Calculated properties

Off-center Cl on Si's site in LaSi2 in I41/amd was studied in PBEsol (remark: not checked against measurements), where its E_f − E_f,min for Cl sites, La-rich limit bounded by zero native defect formation energy equals 0.00 eV, its E_f − E_f,min for Cl sites, Si-rich limit bounded by zero native defect formation energy equals 1.53 eV and its relative formation energy of Cl (most stable site = 0) at chemical potentials midway between the two limits equals 0.00 eV. The reaction NH3(g) + H* → NH2* + H2(g) (exchange with a surface group; the molecule's H atom bonds to the surface group's H atom, and the rest of the molecule stays on the surface) at a surface Ga atom on otherwise clean GaN(10-10) (1.32 nm² cell) was studied in rev-vdW-DF2//r2SCAN+rVV10 (remark: not checked against measurements), where its precursor-state adsorption energy before reaction (negative = bound) equals -1.57 eV, its ΔE_rxn from the separated reactants to the separated products equals -0.27 eV, its reaction energy from separated reactants to adsorbed products, before desorption equals -0.38 eV and its product desorption energy equals 0.10 eV. Within DD-PBE0 on HSE06 geometries, the Sn_Si–Fᵢ pair in low quartz (silica) (charge 0, spin 1/2, about C1 symmetry, nucleus: Si with 4 O at 1.59 to 1.68 Å, 1.68 Å from the atom with the most spin) (remark: HSE06, which gave the structure, may spread the hole too far) is found to have a Voronoi spin population of the atom of -0.003 electrons. the reaction Mo(N(CH3)2)4* → Mo(N(CH3)2)3* + N(CH3)2* on Mo(110) was studied in r2SCAN+rVV10//rev-vdW-DF2 (remark: the same calculation in rev-vdW-DF2 missed its lab check), where its barrier height from the adsorbed reactant to the transition state equals 0.05 eV and its energy of the activated complex relative to the reactant in the gas phase equals -4.35 eV. Ni diffusing by the vacancy mechanism in dimolybdenum carbide in Pbcn (on Mo's site, paired with a vacancy of Mo, axes a < c < b) was studied in PBEsol on r2SCAN geometries (remark: the same calculation in r2SCAN missed its lab check; a lower path may be missing), where its Q at fixed vacancy concentration equals 2.41 eV. wurtzite Al₀.₇₅Sc₀.₂₅N doped with 8.33% In on the cation sites (stress-free, one quasi-random Al32Sc12In4N48 cell) was studied in r2SCAN+rVV10 (remark: not checked against measurements), where its lattice parameter a equals 3.250 Å and its lattice constant c equals 5.077 Å. Within ωB97M-V//ωB97X-D3(BJ), the gas-phase dissociation pyridine → C5H4N (SMILES [c]1ccncc1) + H (remark: not checked against measurements) is found to have a bond dissociation energy (BDE) at 0 K of 4.80 eV. Cu₄Lu₃Ge₄ in Immm (r2SCAN structure, axes a < b < c) was studied in r2SCAN + spin-orbit coupling, where its specific Sharvin conductance, (001) plane equals 0.189 ×10¹⁵ S/m², its specific Sharvin conductance, (100) plane equals 0.298 ×10¹⁵ S/m², its specific Sharvin conductance, (010) plane equals 0.227 ×10¹⁵ S/m², its specific Sharvin conductance, (110) plane equals 0.295 ×10¹⁵ S/m², its specific Sharvin conductance, (101) plane equals 0.294 ×10¹⁵ S/m² and its specific Sharvin conductance, (011) plane equals 0.230 ×10¹⁵ S/m². the isolated neutral Ti–Au diatomic system (lowest electronic state found) was studied in scalar-relativistic r2SCAN, where its HOMO energy at 0.3 Å equals -5.37 eV, its HOMO energy at 0.35 Å equals -4.21 eV, its HOMO energy at 0.4 Å equals -2.91 eV, its HOMO energy at 0.45 Å equals -2.85 eV, its HOMO energy at 0.5 Å equals -3.25 eV and its HOMO energy at 0.6 Å equals -3.95 eV. a free-standing (100) slab of nonpolar orthorhombic (Pbcn) Hf₀.₅Zr₀.₅O₂ with 5 cation layers (indexed on a 4.9 × 5.7 × 5.2 Å cell, Hf and Zr in alternate planes, bare) was studied in r2SCAN+rVV10 (remark: not checked against measurements; the k-mesh can miss a band edge), where its electron affinity measured from the bulk EC to the mean of the two surface vacuum levels equals 2.75 eV. Within PBEsol ΔSCF on r2SCAN+rVV10 geometries, a C atom (in C2H5S; bonded to 2 H, C and S) of reacted EtSH (split into C2H5S (on Ga) and H (on O)) on clean β-Ga₂O₃(010) slab (coverage 0.73 per nm²) (remark: its lab check passed, but had no case like this; the surface is metastable, as it has a lower form; other products may be lower) is found to have a C 1s core ionization energy (relative to the vacuum level of the surface with no adsorbate, calibrated using one experimental peak) of 290.98 eV. Within HISS, a N_Al center in w-aluminum nitride (net spin 1 μB at charge +3 and 0 μB at charge +2, in a metastable form at charge +2) (remark: such values missed their lab check) is found to have an emission FWHM at 0 K for electron capture in charge state +3 of 0.61 eV. Within PBEsol, a single Mo adatom on Ta(110) with W in a quarter of its top layer (remark: the same calculation in r2SCAN+rVV10 missed its lab check on metal adatoms; the added element's arrangement is assumed) is found to have an adatom adsorption energy E_ads (gas-phase atom as zero, negative if bound) of -6.194 eV. An In atom (bonded to 6 O at 2.07 to 2.28 Å) in amorphous In-Ga-O with In:Ga = 1:5 (defect-free, quenched sample 1) was studied in LAK on r2SCAN geometries (remark: such values missed their lab check, which had only other elements; a learned potential made the glass), where its ¹¹⁵In C_Q equals -212 MHz. Within optB88-vdW//rev-vdW-DF2, the reaction CH3CH2CH2CH* → CH3CH2CH2C* + H* on Ru(10-11) (remark: not checked against measurements) is found to have a ΔrE for separately adsorbed species of -0.89 eV. Within r²SCAN, alpha-tungsten (remark: not checked against measurements) is found to have a squared Drude plasma energy of 56.2 eV². Within HSE06, a vacancy of Ga in zinc-blende GaAs in F-43m (charge 0, spin 3/2, about C3v symmetry, nucleus: As with 3 Ga at 2.46 Å, with the most spin) (remark: the isotropic part lacks core polarization; in a test radical the isotropic part was over 25% off the all-electron value) is found to have a ⁷⁵As isotropic hfcc of 113 MHz and an axial hyperfine interaction parameter b for ⁷⁵As (where A∥ = a + 2b) of 61.0 MHz. Within rev-vdW-DF2, an ordered monolayer of the phosphonic acid C12H27O3P (R-PO(OH)2 → RPO3* + H2, R = dodecyl) on bare TiN(100) (3.74 molecules per nm², 1 per cell) is found to have a number of gauche torsions along the tails, Ng of 0 per cell, a mean number of adsorbate–substrate bonds of 3 per molecule and an avg. bond length, adsorbate O to substrate Ti of 1.99 Å. Within RPBE on r2SCAN+rVV10 geometries, a TiN(001)/P4mm-BaTiO₃(001)/TiN(001) capacitor under short-circuit boundary conditions (17 cation planes thick, ending in TiO2, rock-salt TiN strained to fit the film, abrupt single-domain model) (remark: the same calculation in r2SCAN+rVV10 missed its lab check; the electrode is strained by up to 6.1%; carriers spilled into the film in r2SCAN+rVV10, so barriers and fields reflect a pinned band edge, not the interface; includes any change in the interface's bonding) is found to have a ΔΦB for electrons (P away from electrode − P toward electrode) of 0.18 eV. individual Ti atom on a free-standing 1H-MoSe₂ membrane with a hole of one Mo atom and the six Se atoms bonded to it was studied in RPBE on r2SCAN+rVV10 geometries (remark: not checked against measurements; may not be converged; the empty opening is metastable; leaving the opening costs more), where its activation energy for penetration of the sheet from its lowest-energy site equals 0.69 eV. Within r2SCAN+rVV10//rev-vdW-DF2, the reaction W(CH3C(CH2)(CH3)N)* → W* + CH3C(CH2)(CH3)N* on Si-terminated tetragonal WSi2(112) (remark: the same calculation in rev-vdW-DF2 missed its lab check; the saddle has no imaginary mode on a rigid slab; the barrier may be too low, as DFT didn't follow the whole path; a much lower path may exist; an earlier saddle may be higher) is found to have a barrier height from the adsorbed reactant to the transition state of 1.59 eV. Within ωB97X-D3(BJ), the gas-phase reaction Hf(CH3O)3Cp + Si(NH2)4 → Hf(NHSi(NH2)3)(CH3O)3 + CpH (second reactant: a molecular model of an amino group; surface modeled: silicon nitride) is found to have a r(Hf–C) of the reacting bond in the first reactant of 2.51 Å, a BO_Mayer(Hf–C) of the reacting bond in reactant 1 of 1.56, a Hirshfeld atomic charge on hafnium in reactant 1 of 0.73 e, a H–N interatomic distance for the bond undergoing reaction in the second reactant of 1.01 Å and a Mayer bond index for the H-N bond that reacts in the second reactant of 0.95. the aqueous-phase Si-H cleavage reaction between HF and the Si(GeH₃)F₂-H cluster representing SiGe (3 further explicit waters, etchant at 1 mol/L, associative path) was studied in ωB97M-V/C-PCM//B3LYP-D4 (remark: this method missed its lab check; the change with temperature is unreliable), where its log10 of the Eyring rate constant per bond (s⁻¹) at 80 °C and 1 M etchant equals 2.6. An N atom (bonded to 2 C and Zr, and to Ru of the surface; one of 2 alike) of intact adsorbed Zr(NMe2)4 on pristine RuAl (110) facet (coverage 1.00 per nm²) was studied in PBEsol ΔSCF on r2SCAN+rVV10 geometries (remark: its lab check passed, but had no case like this), where its N 1s binding energy (referenced to the Fermi level, calibrated to one measured line) equals 398.65 eV.